First-principles data

Task: estimate the MACE-MPA-0+D3(BJ) (machine-learned potential) result for ordered Mg0.5Zn0.5Cl2 (P2/m).
Answer: enthalpy of formation -1.68 eV/atom

Q: What does PBEsol give for ordered In0.5Al0.5N (Pmc2_1)?
A: The enthalpy of formation is -0.70 eV/atom.

Q: What does PET-MAD-S 1.6+D3(BJ) (machine-learned potential) give for CaCdF2I2 (R-3m)?
A: The enthalpy of formation is -1.94 eV/atom.

Q: What does PBEsol give for Co2RuSi6 (P-3m1)?
A: The enthalpy of formation is -0.48 eV/atom.